Calculated properties

RPBE + dilute-defect thermodynamics predicts that tungsten silicide in No. 139 (0.2 at.% excess W) (remark: the same calculation in r2SCAN missed its lab check on diffusion in compounds; a lower path may exist; may not be converged with the cell's size) has an effective activation energy at 300 °C of diffusion by the Si antisite-vacancy pair, formation plus migration (along c) of 17.25 eV, an effective activation energy at 300 °C of diffusion by the W antisite-vacancy pair, formation plus migration (along c) of 3.11 eV, an effective activation energy at 300 °C of diffusion by the divacancy, formation plus migration (along c) of 9.57 eV and an effective activation energy at 300 °C of diffusion by the W interstitial, formation plus migration (along c) of 9.20 eV.
HSE06 on r2SCAN geometries gives a Zn atom (bonded to 4 O; 3.84 Å from the defect) at an O vacancy holding one H (charge +1; as H on metal; the missing O was bonded to 1 Ga and 2 Zn; nearest metals Zn at 1.7 Å, Zn at 1.9 Å, Ga at 2.4 Å, Zn at 2.8 Å and Zn at 2.8 Å) in a-GaZnO (Ga:Zn = 1:5) (remark: such values missed their lab check; a learned potential made the glass) a quadrupole coupling C_Q of ⁶⁷Zn of -16.2 MHz.
HSE predicts that Cu_La in A-type lanthanum sesquioxide (charge +2, spin 1, about C1 symmetry, nucleus: La with 7 O at 2.29 to 2.70 Å, 2.69 Å from the atom with the most spin) (remark: a lower, rearranged state exists; the isotropic part lacks core polarization) has an isotropic ¹³⁹La hyperfine coupling a of -6.05 MHz and an axial ¹³⁹La hyperfine coupling b (A∥ = a + 2b) of 14.4 MHz.
HSE06 ΔSCF on r2SCAN geometries gives an Y_Zr-Hᵢ pair in monoclinic zirconium(IV) oxide (charge 0, atom: O with 1 H at 0.98 Å, 2 Zr at 2.17 to 2.27 Å, 1 Y at 2.27 Å and 1 O at 2.58 Å, 1.0 Å from the defect) (remark: such values missed their lab check) a core-level O 1s binding-energy shift (relative to the same site in the perfect crystal) of 2.12 eV and a core-level O 1s binding-energy shift (relative to the mean over O's sites in the perfect crystal) of 1.87 eV.
r2SCAN+rVV10 gives the reaction Ge-O-H* + SiMe3(NMe2) → Ge-O-SiMe3* + HNMe2 (next cycle's ligand exchange; following O-H* + GeCl4 → O-GeCl3* + HCl and then O-GeCl3* + H2O → O-GeCl2(OH)* + HCl and then O-GeCl2(OH)* + H2O → O-GeCl(OH)2* + HCl and then O-GeCl(OH)2* + H2O → O-Ge(OH)3* + HCl; the grafted Ge is bonded to one O of the surface) on α-cristobalite SiO2(101) with 4.9 single silanols per nm² (1.63 nm² cell) (remark: charges from the smooth valence density) a Bader charge of the reacting O atom at the transition state of -1.30 e, a Bader charge of the reacting H atom at the transition state of 0.51 e, a Bader charge of the reacting Si atom at the transition state of 2.83 e and a Bader charge of the reacting N atom at the transition state of -1.38 e.
r2SCAN+rVV10 predicts that a free-standing (001) film of 6 cation layers cut from polar orthorhombic (Pca21) HfO2 (polar axis c, with 2 HCl taken up on each face per 26 Å² cell, faces named by its polarization as cut) (remark: not checked against measurements; the film left that phase as it relaxed, and what it became depends on the search) has an excess stress per face along the cell's 5.01 Å edge (positive if tensile) of -2.57 N/m and an excess stress per face perpendicular to the cell's 5.01 Å edge (positive if tensile) of -2.29 N/m.
RPBE//rev-vdW-DF2 predicts that CH₃F adsorbate on NiAl(100), Al-terminated (remark: the same calculation in rev-vdW-DF2 missed its lab check) has an adsorption energy (negative if bound) of -0.01 eV and a formation energy (against CH4(g), HF(g) and H2(g)) of 1.20 eV.
r2SCAN with a full core hole predicts that an O atom (neighbours Zn at 1.95 Å (which has 4 O), In at 2.06 Å (6 O), In at 2.08 Å (5 O)) in amorphous InGaZnO_x (In/Ga/Zn molar ratio 3/1/2) (defect-free, quenched sample 7, 1 eV broadening, energy scale calibrated to ZnO's measured peak) (remark: such values missed their lab check; a learned potential made the glass) has a peak energy of the O K-edge absorption (5th of 5 peaks) of 544.0 eV.
r2SCAN+rVV10 gives a bilayer of GaSe-type Ga2SSe (S-Ga-Ga-Se from the bottom) in AbbA CaaC stacking (sites lettered from the bottom, anions in capitals) (remark: not checked against measurements) an energy relative to AbbA BccB stacking of 1.96 meV per unit cell, an electrostatic potential step (vacuum above minus below) of 435.1 mV and an electron transfer from the lower layer to the upper of -0.20 ×10¹² cm⁻².
DD-r2SCAN predicts that a C_Si-V_Ge pair in zincblende Si₀.₅Ge₀.₅ (an ordered alloy, net spin 1 μB at charge -1 and 0 μB at charge -2) (remark: the same atoms are lower as another defect; such values missed their lab check) has an emission width at 0 K (hole capture at charge -2) of 0.15 eV.
LDA on r2SCAN+rVV10 geometries gives a shorted metal-ferroelectric-metal structure of Pca2_1 Hf₀.₅Zr₀.₅O₂(001) with Al(111) as top and bottom electrodes (8 cation planes thick, ordered alloy, fcc Al strained to fit the film, abrupt single-domain model, polarization counted from cubic fluorite) (remark: not checked against measurements; the electrode is strained by up to 6.9%) an out-of-plane electric field in the film (negative if it opposes the polarization) of 1.2 MV/cm.
LAK on r2SCAN geometries gives an O atom (bonded to 3 In; 3.34 Å from the defect) at interstitial H (charge -1; as a hydroxyl; nearest metals In at 2.4 Å, In at 2.6 Å, In at 2.8 Å, In at 2.8 Å and In at 3.5 Å) in amorphous In-Ga oxide (In:Ga = 3:1) (remark: such values missed their lab check; a learned potential made the glass; it may ionize in a larger cell; metals trap two of the electrons, and in HSE06 such forms are almost never as stable as charge +1; includes a lasting rearrangement of the glass) a quadrupole coupling C_Q of ¹⁷O of 4.64 MHz.